Calculated properties

crystal	symmetry	theory	calculated lowest direct band-to-band transition energy minus band gap in DD-RSH-CAM [eV]
Bi2Fr3Cl9	R3m	DD-RSH-CAM with spin-orbit coupling	0.36